ZrO2 in Pbca, #61; PBEsol; ΔE relative to P3121 -311.8 meV per atom
In4HgTe3 in P2/c; r2SCAN; average volume per atom 30.1 Å^3/atom